{"compound": "In2TiF6", "space_group": "C2/m", "method": "r²SCAN", "remark": "doubtful: it relaxed to a cell whose proportions differ from the given one's by over 8%", "formation energy [eV atom⁻¹]": -2.9}
{"compound": "Ge2SSe", "space_group": "P3m1", "system": "Sb substituting for S (site 1 of 3), 1 in 12", "method": "DFT-LDA", "remark": "doubtful: it includes the strain energy of another functional's geometry", "substitutional energy [eV]": 1.4}
{"compound": "(11-20)-oriented In3AuCo surface", "space_group": "P3m1", "system": "thickness t = 4.5 Å", "method": "GGA-PBEsol", "surface energy per unit area [J/m^2]": 0.9}
{"compound": "(010)-oriented GaIn3PSb3 surface", "space_group": "Cm", "system": "thickness t = 8.8 Å", "method": "HSE", "remark": "doubtful: it includes the strain energy of another functional's geometry", "surface energy per unit area [J/m^2]": 0.4}
{"compound": "Al2TaHf3C2", "space_group": "P3m1", "system": "Y replacing Hf (Y_Hf) (site 2 of 3), on 1 of 12 sublattice sites", "method": "MS-PBEl", "remark": "doubtful: it includes the strain energy of another functional's geometry", "substitutional energy [eV]": 1.4}
{"compound": "Hg2Cd2SSe3", "space_group": "Amm2", "method": "r²SCAN", "formation energy [eV atom⁻¹]": -0.5}
{"compound": "Ag2La2O5", "space_group": "C2/m", "system": "Hg replacing Ag (Hg_Ag), on 1 of 8 sublattice sites", "method": "GGA-PBEsol", "substitutional energy [eV]": -0.1}
{"compound": "Yb2InGe2", "space_group": "P4/mbm", "system": "Cd substituting for In, 1 in 6", "method": "r²SCAN", "lattice parameter a [angstrom]": 7.276, "lattice parameter c [angstrom]": 4.269, "mean distance between the dopant and its 4 nearest neighbours [angstrom]": 2.867, "relative change in mean atomic volume [%]": -0.092}
{"compound": "Cr3Ni5", "space_group": "Cmmm", "system": "Co substituting for Ni (site 1 of 3), 1 in 20", "method": "PET-OMat-S (machine-learned potential)", "substitutional energy [eV]": 0.2}
{"compound": "(10-10)-oriented ordered Sn0.5Ge0.25Si0.25 surface", "space_group": "P-3m1", "system": "slab thickness 11.0 Å, H-passivated", "method": "HSE", "N(E) within ~0.2 eV of EF [states/eV per atom]": 0.035}
{"compound": "(010)-oriented AlGa2Mg3 surface", "space_group": "Ibam", "system": "thickness t = 14.2 Å", "method": "HSE", "remark": "doubtful", "work function [eV]": 3.6}
{"compound": "FeNi", "system": "(110)-cut slab, t_film ≈ 9 Å, surface ∥ parent {100}_cubic, outermost Fe → Ru", "method": "r²SCAN", "work function [eV]": 4.8}
{"compound": "InSc2Y3N6", "space_group": "C2/m", "system": "La replacing Y (La_Y) (site 1 of 2), on 1 of 9 sublattice sites", "method": "r2SCAN+SOC", "remark": "doubtful: the cells may differ in a second way, such as a distortion that only some of them made, so their differences needn't come from the stated change", "substitutional energy [eV]": 1.8}
{"compound": "Co2AuAgSn4", "space_group": "P2/m", "system": "neutral Ag vacancy, 32-atom cell", "method": "r²SCAN", "mean outward NN displacement Δr around the defect [angstrom]": -0.052, "greatest distance moved by any host atom [angstrom]": 0.098}
{"compound": "zircon-type yttrium orthovanadate", "system": "Al replacing vanadium (Al_V), on 1 of 6 sublattice sites", "method": "r²SCAN", "remark": "doubtful", "substitutional energy [eV]": 4.9}
{"compound": "Al3Ru", "space_group": "P42/mnm", "method": "HSE", "median of the energy distribution of optical transitions [eV]": 3.756}